Simulation summary

the learned potential PET-OMATPES, at its own relaxed structure and not DFT's gives tetragonal silver vanadium oxide (AgV2O5) [#85] a volume after relaxation with a machine learning potential of 15.06 Å³/atom, a MLIP formation energy (MLIP-relaxed structures) of -2.009 eV/atom and a ΔE_MLIP vs. competing phases (all phases MLIP-relaxed) of 104 meV atom⁻¹.
the learned potential PET-OMATPES, at its own relaxed structure and not DFT's gives triclinic lanthanum nickel tungsten oxide (La3Ni2W2O12) [#1] a volume after relaxation with a machine learning potential of 12.75 Å³/atom, a MLIP formation energy (MLIP-relaxed structures) of -2.662 eV/atom and a ΔE_MLIP vs. competing phases (all phases MLIP-relaxed) of 83 meV atom⁻¹.
the learned potential PET-OMATPES, at its own relaxed structure and not DFT's predicts that monoclinic Na2PbFeO5H [#12] has a volume after relaxation with a machine learning potential of 11.55 Å³/atom, a MLIP formation energy (MLIP-relaxed structures) of -1.417 eV/atom and a ΔE_MLIP vs. competing phases (all phases MLIP-relaxed) of 27 meV atom⁻¹.
the learned potential PET-OMATPES, at its own relaxed structure and not DFT's predicts that Rb3Mn4F12 [P4/mmm] has a volume after relaxation with a machine learning potential of 15.00 Å³/atom, a MLIP formation energy (MLIP-relaxed structures) of -3.027 eV/atom and a ΔE_MLIP vs. competing phases (all phases MLIP-relaxed) of 10 meV atom⁻¹.
the learned potential PET-OMATPES, at its own relaxed structure and not DFT's predicts that rhombohedral lanthanum iron osmium oxide (LaFeOsO6) [#146] has a volume after relaxation with a machine learning potential of 12.66 Å³/atom, a MLIP formation energy (MLIP-relaxed structures) of -1.889 eV/atom and a ΔE_MLIP vs. competing phases (all phases MLIP-relaxed) of 74 meV atom⁻¹.
the learned potential PET-MAD, at its own relaxed structure and not DFT's predicts that orthorhombic lithium copper selenide (LiCu3Se3) [#59] has a volume after relaxation with a machine learning potential of 19.86 Å³/atom, a MLIP formation energy (MLIP-relaxed structures) of -0.418 eV/atom and a ΔE_MLIP vs. competing phases (all phases MLIP-relaxed) of 45 meV atom⁻¹.
the learned potential PET-MAD, at its own relaxed structure and not DFT's gives rhombohedral titanium tantalum oxide (Ti3TaO6) [#146] a volume after relaxation with a machine learning potential of 10.69 Å³/atom, a MLIP formation energy (MLIP-relaxed structures) of -2.951 eV/atom and a ΔE_MLIP vs. competing phases (all phases MLIP-relaxed) of 108 meV atom⁻¹.
the learned potential PET-OMATPES, at its own relaxed structure and not DFT's gives monoclinic cesium manganese oxide (CsMnO2) [#15] a volume after relaxation with a machine learning potential of 19.45 Å³/atom, a MLIP formation energy (MLIP-relaxed structures) of -1.870 eV/atom and a ΔE_MLIP vs. competing phases (all phases MLIP-relaxed) of 87 meV atom⁻¹.
the learned potential PET-OMATPES, at its own relaxed structure and not DFT's gives RbMn2F7 [Cmce] a volume after relaxation with a machine learning potential of 12.78 Å³/atom, a MLIP formation energy (MLIP-relaxed structures) of -2.848 eV/atom and a ΔE_MLIP vs. competing phases (all phases MLIP-relaxed) of 119 meV atom⁻¹.
the learned potential PET-OMATPES, at its own relaxed structure and not DFT's gives orthorhombic BeCoSiO4 [#24] a volume after relaxation with a machine learning potential of 9.42 Å³/atom, a MLIP formation energy (MLIP-relaxed structures) of -2.395 eV/atom and a ΔE_MLIP vs. competing phases (all phases MLIP-relaxed) of 87 meV atom⁻¹.
the learned potential PET-MAD, at its own relaxed structure and not DFT's predicts that Ba6Rh7Pt3In2 [P-3m1] has a volume after relaxation with a machine learning potential of 21.80 Å³/atom, a MLIP formation energy (MLIP-relaxed structures) of -0.434 eV/atom and a ΔE_MLIP vs. competing phases (all phases MLIP-relaxed) of 92 meV atom⁻¹.
the learned potential PET-MAD, at its own relaxed structure and not DFT's gives tetragonal Ir-Pd-Ag-Cd compound IrPdAg2Cd4 [#99] a volume after relaxation with a machine learning potential of 17.75 Å³/atom, a MLIP formation energy (MLIP-relaxed structures) of -0.091 eV/atom and a ΔE_MLIP vs. competing phases (all phases MLIP-relaxed) of 80 meV atom⁻¹.